First-principles data

Q: What does r²SCAN+rVV10 give for the band of the Si-H stretch of SiH bonded to three Si (one mode per cell) at the reacting site before the step H* + H* → H2(g) (at neighbouring atoms of two dimers in one row (Si-H and Sn-H)) on H-covered Si(001)-2×1 (2.4 nm² cell)?
A: The average interatomic distance in the bonds that stretch is 1.493 Å and the bond-parallel Cartesian force constant k∥ between the two bonded atoms is 16.1 eV/Å².

Q: What does harmonic transition-state theory on RPBE//rev-vdW-DF2 give for splitting of IrCl(CO)3* into IrCl(CO)2* and CO* on the (111) face of iridium with preadsorbed silicon at 7.8 × 10¹⁴ cm⁻² (lateral cell area: 1.03 nm²) (remark: a bond is so stretched that an adsorbate may be little more than its pieces; it may split as it lands; the barrier may be far too high, as the path may not begin at the reactant's lowest pose; only an estimate, as no saddle converged; may be too fast, as any rise to the separated fragments isn't counted)?
A: The log10 k_fwd (s⁻¹) at 200 °C is 6.6, the log10 k_fwd (s⁻¹) at 300 °C is 7.7 and the log10 k_fwd (s⁻¹) at 400 °C is 8.5.

Task: estimate the result of a collision-limit estimate on ωB97M-V//PBE0-D3(BJ) for the gas-phase reaction [AlMe2Et]2 → 2 AlMe2Et (remark: not checked against measurements).
Answer: log10 of the upper limit to the high-pressure-limit rate constant (s⁻¹) at 200 °C 11.8

Task: estimate the r²SCAN on r²SCAN+rVV10 geometries result for a C atom (in a molecule with no bond to the surface; bonded to H, 2 C and Hf; one of 5 alike) of intact adsorbed HfCp(NMe2)3 on (0001) face of beta-Si3N4 bearing 6.0 NH2 and 6.0 NH species per square nanometre (adsorbate coverage of 0.67 per nm²).
Answer: Q_Bader of C (ground state) -0.17 e, Bader charge of C with the core hole (hole charge included) -1.29 e, adsorbate's uptake of Bader electrons in response to core ionisation (overstates the charge transfer) 0.05 and max–min spread in initial-state C 1s chemical shifts among like atoms 0.09 eV

Q: What does HSE give for Ni on Hf's site in monoclinic HfO2 [P21/c] (charge -2, 2 unpaired electrons)?
A: The interatomic distance r(Ni–O) to the 4th closest O atom is 2.18 Å, the spring constant along the line from nickel to the 4th closest oxygen atom is -0.2 eV/Å², the interatomic distance r(Ni–O) to the 5th closest O atom is 2.24 Å, the spring constant along the line from nickel to the 5th closest oxygen atom is -1.2 eV/Å², the interatomic distance r(Ni–O) to the 6th closest O atom is 2.28 Å and the spring constant along the line from nickel to the 6th closest oxygen atom is -1.2 eV/Å².

Task: estimate the HSE result for Ni on Ga's site in GaAlSb2 [P-4m2] (an ordered alloy) (remark: may be too deep; a charge may not be stable; this method missed its lab check on levels).
Answer: ZPL energy for hole capture by the -2 charge state 0.89 eV, lattice relaxation energy for hole capture by the -2 charge state 0.09 eV, average vibrational quantum for hole capture by a center of charge -2 22 meV, S (Huang–Rhys, lower bound) for h⁺ capture at q = -2 4.0, classical barrier for nonradiative hole capture in charge state -2 1.80 eV and emission peak energy for radiative hole capture in charge state -2 0.80 eV

Q: What does r²SCAN on HSE06 geometries give for F incorporated on the O sublattice paired with H in an interstitial position (F_O–H_i) in magnesia (charge +1, spin 1/2, about C3v symmetry, nucleus: H with 4 Mg at 1.89 to 2.00 Å, 3 O at 1.92 to 1.93 Å and 1 F at 1.98 Å, part of the defect and with the most spin) (remark: this charge is never the stable one)?
A: The ¹H Fermi contact coupling is 1145 MHz, the ¹H anisotropic hyperfine constant b (A∥ = a + 2b) is 0.72 MHz and the atomic spin population (Voronoi partitioning) is 0.496 electrons.

Task: estimate the TASK result for H interstitial close to the Ge(001)/Al2O3 interface (0.2 Å into the Ge from interface 1, the upper (001) face of Ge against Al2O3, bonded to 1 O at charge +1, bonded to 1 Ge at charge -1) (remark: one site in one model; its depth differs with its charge; the same calculation in HSE06 missed its lab check).
Answer: Fermi energy relative to the Ge VBM at which charge states +1 and -1 are equally stable 0.68 eV